Calculated properties

According to DFT (r2SCAN), EuAuIn4 in Cmcm has a calculated electronic band gap of 0.00 eV. At the hybrid DFT (HSE06) level, orthorhombic Ti2Ge3Si in C2221 shows a calculated electronic band gap of 0.00 eV. According to hybrid DFT (HSE06), CsAmCl6 in R-3m has a calculated electronic band gap of 1.34 eV. According to DFT (r2SCAN), tetragonal YMg3Pd4 in P4/mmm has a calculated electronic band gap of 0.00 eV. At the r²SCAN+rVV10 level, orthorhombic Sr3GeBr2 in Immm shows a calculated electronic band gap of 0.17 eV. At the hybrid DFT (HSE06) level, Li2MnCrSe4 in P2/m shows a calculated electronic band gap of 0.00 eV. At the DFT (r2SCAN) level, orthorhombic KBeTiS3 in Cmcm shows a calculated electronic band gap of 0.00 eV. According to hybrid DFT (HSE06), trigonal K3PbMn2Cl9 in P-3m1 has a calculated electronic band gap of 4.57 eV. At the hybrid DFT (HSE06) level, Sr3InP3 in Pnma shows a calculated electronic band gap of 1.43 eV. According to r²SCAN+U, monoclinic NiScF5 in C2/c has a calculated electronic band gap of 5.20 eV. According to hybrid DFT (HSE06), Ni2Pt in Fmm2 has a calculated electronic band gap of 0.00 eV. According to DFT (r2SCAN), monoclinic RuBiSb in P21/c has a calculated electronic band gap of 0.06 eV. At the GW (G0W0@r²SCAN) level, hexagonal AlTe (aluminum monotelluride) in P63/mmc shows a calculated electronic band gap of 1.94 eV. At the hybrid DFT (HSE06) level, tetragonal CaAgCu2F8 in I-4 shows a calculated electronic band gap of 2.16 eV. At the DFT (r2SCAN) level, monoclinic AgBrF in C2/c shows a calculated electronic band gap of 0.00 eV. At the hybrid DFT (HSE06) level, cubic Cs2AgCrI6 in Fm-3m shows a calculated electronic band gap of 1.16 eV.